First-principles data

LiVOF4 in P-1
functional: r²SCAN
E$_{f}$: -2.92 eV/atom

Mg$_{2}$LaSi$_{2}$ in P4/mmm
functional: r²SCAN
E$_{f}$: -0.53 eV/atom

SrGa$_{2}$ (strontium digallide) in P6/mmm
functional: PBE
E$_{f}$: -0.50 eV/atom

CePbBa$_{2}$O$_{6}$ in I4/m
functional: r²SCAN
E$_{f}$: -2.69 eV/atom

GdTiNbO6 in P21/c
functional: r2SCAN+U
E$_{f}$: -3.43 eV/atom

Al(CO3)F in P-6
functional: r²SCAN
E$_{f}$: -2.43 eV/atom

Zr$_{2}$CCl$_{2}$ in R-3m
functional: r2SCAN+rVV10
E$_{f}$: -1.74 eV/atom

TlPd$_{2}$Rb in R-3m
functional: r²SCAN
E$_{f}$: -0.20 eV/atom

Ba2Zn3Sn in P6/mmm
functional: r²SCAN
E$_{f}$: -0.38 eV/atom

AuMg$_{2}$LiF$_{8}$ in P1
functional: r²SCAN
E$_{f}$: -2.79 eV/atom

ReMnO$_{4}$ in C2/m
functional: r2SCAN+U
E$_{f}$: -1.94 eV/atom

Hf2NiP in P21/m
functional: r²SCAN
E$_{f}$: -1.04 eV/atom

Mn$_{2}$LiNS in P4/mmm
functional: r²SCAN
E$_{f}$: -0.80 eV/atom

CaSb$_{2}$F$_{12}$ in R-3
functional: r2SCAN+rVV10
E$_{f}$: -2.88 eV/atom

NaIF6 in R-3
functional: HSE06
E$_{f}$: -1.86 eV/atom

Ti$_{2}$AcLaO$_{6}$ in Imm2
functional: r²SCAN
E$_{f}$: -3.50 eV/atom

BaAu2SnSe4 in I222
functional: PBE
E$_{f}$: -0.72 eV/atom

PbCu(OH)$_{4}$·H$_{2}$O in P1
functional: r²SCAN
E$_{f}$: -0.99 eV/atom

Ho$_{4}$Ba$_{3}$O$_{9}$ in R3
functional: PBEsol
E$_{f}$: -3.29 eV/atom

3R-copper(I) ferrite
functional: r²SCAN
E$_{f}$: -1.22 eV/atom
experimental value: formation enthalpy -1.328 eV/atom (298 K)

monoclinic LuKRb$_{2}$F$_{6}$
functional: HSE06
E$_{f}$: -3.43 eV/atom

Ac$_{2}$GeI$_{2}$ in R-3m
functional: r2SCAN+rVV10
E$_{f}$: -1.46 eV/atom

natrochalcite (Cu$_{2}$NaH$_{3}$S$_{2}$O$_{10}$)
functional: r²SCAN
E$_{f}$: -1.33 eV/atom

ReCoSr$_{2}$O$_{6}$ in P2$_{1}$/c
functional: r²SCAN
E$_{f}$: -2.34 eV/atom

Hf$_{2}$MgGe$_{2}$ in P4/mbm, no spin
functional: r²SCAN
E$_{f}$: -0.52 eV/atom

HfN (hafnium(III) nitride) in R-3m
functional: r²SCAN
E$_{f}$: -1.88 eV/atom
experimental value: HfN (B1, Fm-3m): formation enthalpy -88.2 kcal/mol (298 K)

Fe$_{8}$P in R-3
functional: r²SCAN
E$_{f}$: -0.09 eV/atom

NiCoF6 in P2/c
functional: r2SCAN+U
E$_{f}$: -1.97 eV/atom

TcV in Fd-3m
functional: r²SCAN
E$_{f}$: -0.28 eV/atom

AuYTe$_{2}$ in Pnnm
functional: r2SCAN+rVV10
E$_{f}$: -0.98 eV/atom

SnGaCo$_{4}$Mn$_{2}$ in P4/mmm
functional: r²SCAN
E$_{f}$: -0.16 eV/atom

Zn$_{3}$Cs$_{2}$S$_{4}$ in Ibam
functional: HSE06
E$_{f}$: -1.11 eV/atom